Calculated properties

H interstitial in amorphous In-Si-O (In:Si = 5:1), mean across samples | HSE06 (relaxed in HSE06) + transition-state theory with r²SCAN prefactors (remark: a learned potential made the glass; the activation energy is too high, to judge by measurements on In-Ga-Zn oxides) | log10 D (cm²/s) at 100 °C, q = +1 -19.3 | log10 D (cm²/s) at 200 °C, q = +1 -15.5 | log10 D (cm²/s) at 300 °C, q = +1 -13.0 | log10 D (cm²/s) at 400 °C, q = +1 -11.3
interstitial H in amorphous Ga-Zn oxide (Ga:Zn = 1:2), 156-atom sample no. 1 | DD-PBE0 + transition-state theory with r²SCAN prefactors (remark: a learned potential made the glass; the activation energy is too high, to judge by measurements) | log₁₀ D_eff (cm² s⁻¹) at 100 °C, accounting for trapping in charge state -1, with the Fermi level at the conduction-band minimum -23.8 | log₁₀ D_eff (cm² s⁻¹) at 200 °C, accounting for trapping in charge state -1, with the Fermi level at the conduction-band minimum -18.9 | log₁₀ D_eff (cm² s⁻¹) at 300 °C, accounting for trapping in charge state -1, with the Fermi level at the conduction-band minimum -15.6 | log₁₀ D_eff (cm² s⁻¹) at 400 °C, accounting for trapping in charge state -1, with the Fermi level at the conduction-band minimum -13.4
an O vacancy in amorphous In-Ga-Zn oxide (In:Ga:Zn = 1:4:1), 174-atom sample no. 6 | HISS + transition-state theory with r²SCAN prefactors (remark: a learned potential made the glass; not checked against measurements; corrected for the glass's own relaxation) | log10 D (cm²/s) at 100 °C, q = +2 -28.7 | log10 D (cm²/s) at 200 °C, q = +2 -23.1
H_i in a-In-Sn-Zn-O (In:Sn:Zn = 1:1:1), realization no. 1 of the 150-atom cell | HISS + transition-state theory with r²SCAN prefactors (remark: a learned potential made the glass; the activation energy is too high, to judge by measurements on In-Ga-Zn oxides) | log10 D (cm²/s) at 100 °C, q = +1 -23.4 | log10 D (cm²/s) at 200 °C, q = +1 -18.7 | log10 D (cm²/s) at 300 °C, q = +1 -15.6 | log10 D (cm²/s) at 400 °C, q = +1 -13.5
H_i defect in amorphous In-Ga-Sn-Zn oxide (In:Ga:Sn:Zn = 2:1:1:2), mean across samples | HSE06 (relaxed in HSE06) + transition-state theory with r²SCAN prefactors (remark: a learned potential made the glass; the activation energy is too high, to judge by measurements on In-Ga-Zn oxides) | log₁₀ D_eff (cm² s⁻¹) at 100 °C, accounting for trapping in charge state -1, with the Fermi level at the conduction-band minimum -18.6 | log₁₀ D_eff (cm² s⁻¹) at 200 °C, accounting for trapping in charge state -1, with the Fermi level at the conduction-band minimum -14.9 | log₁₀ D_eff (cm² s⁻¹) at 300 °C, accounting for trapping in charge state -1, with the Fermi level at the conduction-band minimum -12.5 | log₁₀ D_eff (cm² s⁻¹) at 400 °C, accounting for trapping in charge state -1, with the Fermi level at the conduction-band minimum -10.8
H interstitial in amorphous In-Sn-O (In:Sn = 9:1), mean across samples | HSE06 + transition-state theory with r²SCAN prefactors (remark: a learned potential made the glass; the activation energy is too high, to judge by measurements on In-Ga-Zn oxides) | log10 D (cm²/s) at 100 °C, q = +1 -17.3 | log10 D (cm²/s) at 200 °C, q = +1 -14.0 | log10 D (cm²/s) at 300 °C, q = +1 -11.8 | log10 D (cm²/s) at 400 °C, q = +1 -10.3
H interstitial in amorphous In-Sn-O (In:Sn = 5:1), mean across samples | HSE06 (relaxed in HSE06) + transition-state theory with r²SCAN prefactors (remark: a learned potential made the glass; the activation energy is too high, to judge by measurements on In-Ga-Zn oxides) | log₁₀ D_eff (cm² s⁻¹) at 100 °C, accounting for trapping in charge state -1, with the Fermi level at the conduction-band minimum -19.2 | log₁₀ D_eff (cm² s⁻¹) at 200 °C, accounting for trapping in charge state -1, with the Fermi level at the conduction-band minimum -15.5 | log₁₀ D_eff (cm² s⁻¹) at 300 °C, accounting for trapping in charge state -1, with the Fermi level at the conduction-band minimum -13.0 | log₁₀ D_eff (cm² s⁻¹) at 400 °C, accounting for trapping in charge state -1, with the Fermi level at the conduction-band minimum -11.4
H_i in a-In-W-Zn-O (In:W:Zn = 3:1:2), realization no. 4 of the 155-atom cell | HISS + transition-state theory with r²SCAN prefactors (remark: a learned potential made the glass; the activation energy is too high, to judge by measurements on In-Ga-Zn oxides) | log10 D (cm²/s) at 100 °C, q = +1 -23.2 | log10 D (cm²/s) at 200 °C, q = +1 -18.7 | log10 D (cm²/s) at 300 °C, q = +1 -15.8 | log10 D (cm²/s) at 400 °C, q = +1 -13.8